{"formula": "Ca₅Sb₃", "sg": "P6₃/mcm, #193", "xc": "r2SCAN+rVV10", "minimum calcium–antimony bond distance d_min [Å]": 3.08}
{"formula": "MgRh₅Al₆", "sg": "Immm, #71", "xc": "r²SCAN", "resistivity × MFP, worst axis [×10⁻¹⁶ Ω m²]": 25.7}
{"formula": "Ba₄Ga₃Sn", "sg": "Pmm2, #25", "xc": "r²SCAN", "Ba 5p electron count per atom (filled states)": 6.0, "centroid of the occupied Ba 5p PDOS (E_F = 0) [eV]": -14.12, "Ga 4s electron count per atom (filled states)": 1.4, "centroid of the occupied Ga 4s PDOS (E_F = 0) [eV]": -5.71, "Ga 4p electron count per atom (filled states)": 2.8, "centroid of the occupied Ga 4p PDOS (E_F = 0) [eV]": -1.49}
{"formula": "Sr₂FeCrO₆", "sg": "P1, #1", "xc": "r2SCAN+U", "electron DOS mass m_de [mₑ]": 6.1, "effective density of states at the conduction band edge at 300 K [per cm³]": 3.8e+20, "energy distance to the next-lowest conduction band with the same spin orientation [eV]": 0.06, "hole eff. mass [mₑ]": 5.4, "density of states effective mass of holes [mₑ]": 5.6, "effective DOS N_v (T = 300 K) [per cm³]": 3.3e+20}
{"formula": "BaPd₄P₂", "sg": "P4₂/mnm, #136", "xc": "r²SCAN", "Fermi-level density of states [per eV per atom]": 0.48}
{"formula": "Sc₃Ni₂Al", "sg": "Fd3̄m, #227", "xc": "r²SCAN", "average Bader volume of Sc [Å³]": 13.4, "average Bader volume of Ni [Å³]": 22.4, "average Bader volume of Al [Å³]": 10.6}
{"formula": "Sc₂ZrAl₂", "sg": "Cmcm, #63", "xc": "r²SCAN", "bulk modulus B [GPa]": 85}
{"formula": "BaSr₂Zn₃", "sg": "P4/mmm, #123", "xc": "r²SCAN", "imaginary part of the dielectric constant due to interband transitions at 0.5 eV": 62, "imaginary part of the dielectric constant due to interband transitions at 0.75 eV": 46, "imaginary part of the dielectric constant due to interband transitions at 1 eV": 24, "imaginary part of the dielectric constant due to interband transitions at 1.25 eV": 14, "imaginary part of the dielectric constant due to interband transitions at 1.5 eV": 11, "imaginary part of the dielectric constant due to interband transitions at 2 eV": 11}
{"formula": "Sr2Pd6GeBi", "sg": "C2/m", "xc": "r²SCAN", "Sr 4d projected DOS at the Fermi level (states/eV per Sr atom)": 0.19, "Pd 4d projected DOS at the Fermi level (states/eV per Pd atom)": 0.28, "Ge 4s projected DOS at the Fermi level (states/eV per Ge atom)": 0.020, "Ge 4p projected DOS at the Fermi level (states/eV per Ge atom)": 0.55, "Bi 6s projected DOS at the Fermi level (states/eV per Bi atom)": 0.029, "Bi 6p projected DOS at the Fermi level (states/eV per Bi atom)": 0.78}
{"formula": "CeZn₃", "sg": "Pnma, #62", "xc": "r²SCAN", "mean atoms-in-molecules (AIM) charge on Ce [e]": 1.32, "mean atoms-in-molecules (AIM) charge on Zn [e]": -0.44}
{"formula": "Ca₂Ge₇O₁₆", "sg": "P4̄b2, #117", "xc": "r²SCAN", "electron band mass [mₑ]": 0.39}
{"formula": "CaAl", "sg": "Pmmn, #59", "xc": "r²SCAN", "energy width ΔE of the hyperbolic window [eV]": 0.00, "mean ε2 over 800–2500 nm (interband only, no Drude term)": 36}
{"formula": "Zr₄CoPdAs₂", "sg": "Pm, #6", "xc": "r²SCAN", "Zr 4d projected DOS at the Fermi level (states/eV per Zr atom)": 0.74, "Co 3d projected DOS at the Fermi level (states/eV per Co atom)": 0.55, "Pd 4d projected DOS at the Fermi level (states/eV per Pd atom)": 0.18, "As 4s projected DOS at the Fermi level (states/eV per As atom)": 0.011, "As 4p projected DOS at the Fermi level (states/eV per As atom)": 0.093}
{"formula": "C7H13NO2S2", "sg": "P21", "xc": "r2SCAN+rVV10", "ratio of bulk to shear moduli (K/G)": 1.66, "longitudinal sound velocity v_L [km s⁻¹]": 4.04, "transverse acoustic velocity [km s⁻¹]": 2.33, "average speed of sound [km s⁻¹]": 2.59, "θ_D [K]": 374, "minimum lattice thermal conductivity [W m⁻¹ K⁻¹]": 1.1}
{"formula": "Hf₂NiCu₃", "sg": "P4mm, #99", "xc": "r²SCAN", "resistivity × MFP, worst axis [×10⁻¹⁶ Ω m²]": 64.6, "current spin polarization [%]": -22}
{"formula": "BaCuAl₂", "sg": "R3m, #160", "xc": "r²SCAN", "unscreened Drude plasma frequency ħω_p [eV]": 4.03, "minimum unscreened plasma energy over polarizations [eV]": 2.78, "lowest plasmon excitation energy [eV]": 10.53, "solar absorptance at zero transmittance [%]": 47, "visible light transmittance of a 10 nm film [%]": 31, "energy width ΔE of the hyperbolic window [eV]": 0.00}